Simulation summary

formula, space group, method, remark, highest-frequency Γ mode without LO–TO splitting [cm^-1]
monoclinic LiSrB3S6, Cc, r²SCAN, without LO-TO splitting, 948